α-Al2O3(0001) (hydroxylated, bridging OH: 15.3 nm⁻²), band of the Al-O stretch of OH bonded to two Al (mixed with the bend of OH bonded to two Al; 2 modes per cell) at the reacting site after the step O-H* + O-MoF5* → (O)2MoF4* + HF (earlier: MoF6 binds at O-H and loses F as HF), 1.4 nm² supercell
functional: rev-vdW-DF2
remark: not checked against measurements; the product may have lower forms; less sure, as it couples to atoms that were held
IR intensity per cell with the field normal to the surface: 13 km/mol

H-saturated Ge(100)-2×1 (two H per dimer, one on each Ge), band of the symmetric C-H stretch of CH3 bonded to N (the lower in wavenumber of 2 such; 2 modes per cell) at the reacting site after the step Ge-H* + Hf(NEtMe)4 → Ge-Hf(NEtMe)3* + HNEtMe, 1.3 nm² supercell
functional: r2SCAN+rVV10
remark: not checked against measurements; this method's intensities are noisy on Si and Ge, and weak ones by twofold or more; the product may have lower forms
IR intensity per cell with the field normal to the surface: 3.5 km/mol

amorphous SiO2 with 4.1 OH per nm², band of the Si-O stretch of OH bonded to Si (mixed with the motion of the slab's own bonds; the higher in wavenumber of 2 such; 2 modes per cell) at the reacting site after the step O-H* + Hf(NEtMe)4 → O-Hf(NEtMe)3* + HNEtMe, 1.5 nm² cell
functional: r2SCAN+rVV10
remark: not checked against measurements; one small patch, and a learned potential made the glass; the product may have lower forms
IR intensity per cell with the field normal to the surface: 39 km/mol

AlN(10-10) with all Al on-top sites singly occupied by NH2 and all N on-top sites by H, band of the symmetric N-H stretch of weakly hydrogen-bonded NH2 bonded to Al and Hf (one mode per cell) at the reacting site after the step N-H* + Hf(NMe2)4 → N-Hf(NMe2)3* + HNMe2, 0.9 nm² supercell
functional: rev-vdW-DF2
remark: not checked against measurements; the product may have lower forms
IR intensity per cell with the field normal to the surface: 0.4 km/mol

hydroxylated m-HfO2(-111) surface (OH coverage: 2.3 nm⁻² terminal, 2.3 nm⁻² bridging), band of the skeletal bend at C bonded to C and three F (mixed with the skeletal bend at C bonded to C and two O; the 3rd highest in wavenumber of 4 such; 3 modes per cell) at the reacting site after the step OH* + CF3COOH → O2CCF3* + H2O, 1.3 nm² supercell
functional: rev-vdW-DF2
remark: not checked against measurements; the product may have lower forms
IR intensity per cell with the field normal to the surface: 11 km/mol

otherwise H-terminated Si(110), band of the Si-H stretch of SiH bonded to Si (one mode per cell) at the reacting site after the step SiH2Cl* → SiH* + HCl(g) (at two bonded surface atoms (Si-SiH2Cl and Si-H)), 1.3 nm² supercell
functional: rev-vdW-DF2
remark: not checked against measurements; the product may have lower forms
IR intensity per cell with the field normal to the surface: 6.6 km/mol

4H-SiC(11-20) slab with H atoms on the remaining surface sites, band of the C-Si stretch of SiH3 bonded to C (mixed with the motion of the slab's own bonds; one mode per cell) at the reacting site after the step SiH4(g) → SiH3* + H* (at two bonded surface atoms (bare Si and bare C)), 1.1 nm² supercell
functional: DFT (PBEsol)
remark: not checked against measurements; the product may have lower forms
IR intensity per cell with the field normal to the surface: 5.0 km/mol

clean GaN(0001)-2×2 with Ga adatoms, band of the symmetric stretch of H bonded to two Ga (mixed with the antisymmetric stretch of H bonded to two Ga; one mode per cell) at the reacting site after the step H2O(g) → OH* + H* (at an adatom and the nearest rest atom (bare Ga and bare Ga)), 1.0 nm² supercell
functional: DFT (PBEsol)
remark: not checked against measurements; the product may have lower forms
IR intensity per cell with the field normal to the surface: 1.0 km/mol

clean Si0.25Ge0.75(001)-2×1, band of the umbrella of SiH3 bonded to Si (one mode per cell) at the reacting site after the step SiH4(g) → SiH3* + H* (at the two atoms of one dimer (bare Si and bare Si)), 2.5 nm² cell
functional: DFT (PBEsol)
remark: not checked against measurements; the product may have lower forms; rough, from few k-points
in-plane IR intensity per cell (x + y): 180 km/mol

β-Si3N4(0001) surface terminated with 6.0 NH2 and 6.0 NH per nm², band of the symmetric C-H stretch of CH3 bonded to Si (2 modes per cell) at the reacting site after the step N-H* + SiMe3Cl → N-SiMe2Cl* + CH4, 1.5 nm² supercell
functional: DFT (PBEsol)
remark: not checked against measurements; the product may have lower forms
IR intensity per cell with the field normal to the surface: 2.6 km/mol

clean Ru(0001), band of the rock of CH3 bonded to Si (mixed with the rock of CH3 bonded to Ru and Si; one mode per cell) at the reacting site before the step Cl* + SiMe3* → SiMe3Cl (earlier: SiMe3Cl dissociates at its bond to Cl), 1.0 nm² supercell
functional: rev-vdW-DF2
remark: not checked against measurements
IR intensity per cell with the field normal to the surface: 0.3 km/mol

hydroxylated m-ZrO2(-111) surface at a bridging OH coverage of 4.5 nm⁻², band of the bend of OH bonded to Hf and Zr (the highest in wavenumber of 3 such; one mode per cell) at the reacting site after the step O-H* + HfCl4 → O-HfCl3* + HCl, 1.3 nm² supercell
functional: rev-vdW-DF2
remark: not checked against measurements; the product may have lower forms
IR intensity per cell with the field normal to the surface: 48 km/mol